According to r2SCAN+SOC, Li1 N7 P4 (space group C2/c) has a valence-band spin splitting of 0.00 meV, a k-linear spin-splitting coefficient of the valence band of 0.00 eV Å, a SOC-induced conduction-band spin splitting of 0.00 meV and a spin-splitting coefficient α for conduction electrons of 0.00 eV Å.
At the r2SCAN+SOC level, K1 Na1 Se1 (space group Pnma) shows a valence-band spin splitting of 0.00 meV, a k-linear spin-splitting coefficient of the valence band of 0.00 eV Å, a SOC-induced conduction-band spin splitting of 0.00 meV and a spin-splitting coefficient α for conduction electrons of 0.00 eV Å.
At the r2SCAN+SOC level, chalcopyrite ZnSiN2 shows a valence-band spin splitting of 7 meV and a SOC-induced conduction-band spin splitting of 0.00 meV.
At the r2SCAN+SOC level, C10H13ClN2O3S (space group P21) shows a valence-band spin splitting of 0.00 meV and a SOC-induced conduction-band spin splitting of 0.00 meV.
According to r2SCAN+SOC, As1 Ca1 O5 Sc1 (space group C2/c) has a valence-band spin splitting of 0.00 meV, a k-linear spin-splitting coefficient of the valence band of 0.00 eV Å, a SOC-induced conduction-band spin splitting of 0.00 meV and a spin-splitting coefficient α for conduction electrons of 0.00 eV Å.
According to r2SCAN+SOC, Re1 Te2 (space group P-1) has a valence-band spin splitting of 0.00 meV, a k-linear spin-splitting coefficient of the valence band of 0.00 eV Å, a SOC-induced conduction-band spin splitting of 0.00 meV and a spin-splitting coefficient α for conduction electrons of 0.00 eV Å.
At the r2SCAN+SOC level, C8H20AuClN4O2 (space group C2/c) shows a valence-band spin splitting of 0.00 meV, a k-linear spin-splitting coefficient of the valence band of 0.00 eV Å, a SOC-induced conduction-band spin splitting of 0.00 meV and a spin-splitting coefficient α for conduction electrons of 0.00 eV Å.
At the r2SCAN+SOC level, F4 In1 (space group C2/m) shows a valence-band spin splitting of 0.00 meV, a k-linear spin-splitting coefficient of the valence band of 0.00 eV Å, a SOC-induced conduction-band spin splitting of 0.00 meV and a spin-splitting coefficient α for conduction electrons of 0.00 eV Å.
At the r2SCAN+SOC level, As1 O3 Rb3 S1 (space group P21/m) shows a valence-band spin splitting of 0.00 meV, a k-linear spin-splitting coefficient of the valence band of 0.00 eV Å, a SOC-induced conduction-band spin splitting of 0.00 meV and a spin-splitting coefficient α for conduction electrons of 0.00 eV Å.
At the r2SCAN+SOC level, Na1 O4 P1 Zn1 (space group I-4) shows a valence-band spin splitting of 0.00 meV and a SOC-induced conduction-band spin splitting of 0.00 meV.
At the r2SCAN+SOC level, Cu1 H1 (space group P63mc) shows a valence-band spin splitting of 60 meV and a SOC-induced conduction-band spin splitting of 0.00 meV.
According to r2SCAN+SOC, N2 O5 Zr4 (space group P1) has a valence-band spin splitting of 0.00 meV and a SOC-induced conduction-band spin splitting of 0.00 meV.
At the r2SCAN+SOC level, F2 Pd1 (space group Pbca) shows a valence-band spin splitting of 0.00 meV, a k-linear spin-splitting coefficient of the valence band of 0.00 eV Å, a SOC-induced conduction-band spin splitting of 0.00 meV and a spin-splitting coefficient α for conduction electrons of 0.00 eV Å.
According to r2SCAN+SOC, Sr2Al6O11 (space group Pnnm) has a valence-band spin splitting of 0.00 meV, a k-linear spin-splitting coefficient of the valence band of 0.00 eV Å, a SOC-induced conduction-band spin splitting of 0.00 meV and a spin-splitting coefficient α for conduction electrons of 0.00 eV Å.
At the r2SCAN+SOC level, As2 Rb8 Se1 (space group Immm) shows a valence-band spin splitting of 0.00 meV, a k-linear spin-splitting coefficient of the valence band of 0.00 eV Å, a SOC-induced conduction-band spin splitting of 0.00 meV and a spin-splitting coefficient α for conduction electrons of 0.00 eV Å.
According to r2SCAN+SOC, N2 O1 Zr2 (space group P1) has a valence-band spin splitting of 5 meV and a SOC-induced conduction-band spin splitting of 0.00 meV.
According to r2SCAN+SOC, Ba2 Hg1 S5 (space group Pnma) has a valence-band spin splitting of 0.00 meV, a k-linear spin-splitting coefficient of the valence band of 0.00 eV Å, a SOC-induced conduction-band spin splitting of 0.00 meV and a spin-splitting coefficient α for conduction electrons of 0.00 eV Å.
According to r2SCAN+SOC, LuHS (space group P-6m2) has a valence-band spin splitting of 0.00 meV and a SOC-induced conduction-band spin splitting of 0.00 meV.
According to r2SCAN+SOC, O4 Sr2 Ti1 (space group P21/c) has a valence-band spin splitting of 0.00 meV, a k-linear spin-splitting coefficient of the valence band of 0.00 eV Å, a SOC-induced conduction-band spin splitting of 0.00 meV and a spin-splitting coefficient α for conduction electrons of 0.00 eV Å.
According to r2SCAN+SOC, Cl1 Ir1 Se1 (space group P3m1) has a valence-band spin splitting of 340 meV and a SOC-induced conduction-band spin splitting of 330 meV.
At the r2SCAN+SOC level, Cs4 H10 Mg3 (space group Cmce) shows a valence-band spin splitting of 0.00 meV, a k-linear spin-splitting coefficient of the valence band of 0.00 eV Å, a SOC-induced conduction-band spin splitting of 0.00 meV and a spin-splitting coefficient α for conduction electrons of 0.00 eV Å.
At the r2SCAN+SOC level, Cd1 Na2 O6 Pd2 (space group C2/m) shows a valence-band spin splitting of 0.00 meV, a k-linear spin-splitting coefficient of the valence band of 0.00 eV Å, a SOC-induced conduction-band spin splitting of 0.00 meV and a spin-splitting coefficient α for conduction electrons of 0.00 eV Å.
At the r2SCAN+SOC level, La1 O8 V2 Y1 (space group I-4m2) shows a valence-band spin splitting of 1 meV and a SOC-induced conduction-band spin splitting of 0.00 meV.
At the r2SCAN+SOC level, Ge2 Hf1 O7 Pb1 (space group C2) shows a valence-band spin splitting of 6 meV, a SOC-induced conduction-band spin splitting of 57 meV and a spin-splitting coefficient α for conduction electrons of 0.35 eV Å.
At the r2SCAN+SOC level, ordered Mg0.5Zn0.5SiP2 (space group I-4) shows a valence-band spin splitting of 0.00 meV, a k-linear spin-splitting coefficient of the valence band of 0.06 eV Å and a SOC-induced conduction-band spin splitting of 0.00 meV.
At the r2SCAN+SOC level, Ag2 Cl6 In1 Na1 (space group R3) shows a valence-band spin splitting of 9 meV, a k-linear spin-splitting coefficient of the valence band of 0.10 eV Å and a SOC-induced conduction-band spin splitting of 0.00 meV.
At the r2SCAN+SOC level, CsRb3Hg2Pb2 (space group Pm) shows a valence-band spin splitting of 20 meV, a SOC-induced conduction-band spin splitting of 110 meV and a spin-splitting coefficient α for conduction electrons of 1.1 eV Å.
At the r2SCAN+SOC level, Ca3 Na6 P4 S16 (space group R3m) shows a valence-band spin splitting of 0.00 meV and a SOC-induced conduction-band spin splitting of 0.00 meV.
At the r2SCAN+SOC level, Br1 Ca2 H3 (space group P-3m1) shows a valence-band spin splitting of 0.00 meV, a k-linear spin-splitting coefficient of the valence band of 0.00 eV Å, a SOC-induced conduction-band spin splitting of 0.00 meV and a spin-splitting coefficient α for conduction electrons of 0.00 eV Å.
At the r2SCAN+SOC level, K6(SeO5)(SeO4) (space group P41212) shows a valence-band spin splitting of 0.00 meV and a SOC-induced conduction-band spin splitting of 0.00 meV.
According to r2SCAN+SOC, C18H17N3 (space group P-1) has a valence-band spin splitting of 0.00 meV, a k-linear spin-splitting coefficient of the valence band of 0.00 eV Å, a SOC-induced conduction-band spin splitting of 0.00 meV and a spin-splitting coefficient α for conduction electrons of 0.00 eV Å.
At the r2SCAN+SOC level, Cl3 H2 Na1 (space group P21/m) shows a valence-band spin splitting of 0.00 meV, a k-linear spin-splitting coefficient of the valence band of 0.00 eV Å, a SOC-induced conduction-band spin splitting of 0.00 meV and a spin-splitting coefficient α for conduction electrons of 0.00 eV Å.